First-principles data

[optB86b-vdW] SrScHfPt₂(100) slab in I4̄m2, 9.1 Å slab: workfunction = 3.60 eV
[DFT-HSE06] Tl4ZrS4 in C2/m, P substituting for S (2-fold site), 1 in 12 (remark: doubtful: it includes the strain energy of another functional's geometry): energy of substitution = 2.64 eV
[DFT-PBEsol] Fr₂Se₃ in Cc, neutral O interstitial defect, Se-rich case, periodic cell with 30 atoms: formation energy = -1.23 eV
[DFT-PBEsol] Ga2BAs2Sb in Imm2, (100) surface, 5.8 Å film: VBM depth below vacuum = 5.12 eV
[DFT-r2SCAN] Ga₄As₃Sb in Cm, Se incorporated on the Sb sublattice (site 2 of 2), 1 of 6 replaced: energy of substitution = -0.23 eV
[DFT (LDA)] YHf₂Rh₃(101) slab in P4/mmm, 9.2 Å slab: density of states within about 0.2 eV of the Fermi energy = 0.786 states/eV per atom
[DFT-HSE06] YSc₂ZrSb₂ in I4mm, W incorporated on the Zr sublattice, 1 of 5 replaced: density of states within about 0.4 eV of the Fermi energy = 0.642 states/eV per atom
[DFT-HSE06] NiPt₂AgCu₄ in Pmm2: volume = 13.4 Å3/atom
[DFT-PBEsol] BaCaPt2Ga2 in P-3m1: density of states within about 0.4 eV of the Fermi energy = 0.589 states/eV per atom
[DFT-r2SCAN] MgLa₉Sn₂ in P4/mmm, neutral Mg-on-Sn antisite defect, supercell size: 24 atoms: mean radial shift ⟨Δr⟩ of the defect's first neighbours (negative if inward) = 0.039 angstrom, largest host-atom relaxation distance = 0.063 angstrom
[DFT-PBEsol] Pb₂CdSe₃ in P3̄m1: mh* (harmonic average over directions) = 0.299 m_0, Voigt–Reuss–Hill shear modulus = 23.68 GPa, E_VRH = 62.68 GPa, elastic constant C11 = 88.05 GPa, elastic constant C12 = 43.89 GPa
[MACE-MPA-0 (machine-learned potential)] Pt₈In in I4/mmm: Voigt–Reuss–Hill shear modulus = 53.40 GPa, E_VRH = 148.4 GPa, elastic constant C11 = 310.5 GPa, elastic constant C12 = 167.5 GPa, elastic constant C13 = 196.8 GPa, elastic constant C33 = 268.6 GPa
[HISS] Sc3NiAl3Si2 in P-62m, (10-10) surface, 11.3 Å film (remark: doubtful: it includes the strain energy of another functional's geometry): specific surface energy = 1.41 J/m²
[optB86b-vdW] In₃Al₂P₅ in C2/m, Cd incorporated on the Al sublattice, 1 of 6 replaced: density of states within about 0.4 eV of the Fermi energy = 0.458 states/eV per atom
[r2SCAN+D3(BJ)-ATM] SnSiGe₂C₄ in I2₁2₁2₁ (remark: doubtful: it includes the strain energy of another functional's geometry): E_f = 0.27 eV/atom
[CHGNet 0.3.0 (machine-learned potential)] CaNiO₃ in I4/mcm (remark: without LO-TO splitting): top zone-centre optical mode = 476 1/cm